First-principles data

| compound | space group | case | functional | remark | relative energy taking the R3 atomic ordering with 70% unlike-species pairs as zero [meV per atom] |
|---|---|---|---|---|---|
| Li<sub>2</sub>TaNbO<sub>6</sub> | R3, No. 146 | R3 order with 60% unlike pairs | PBE | doubtful: it includes the strain energy of another functional's geometry | 81.63 |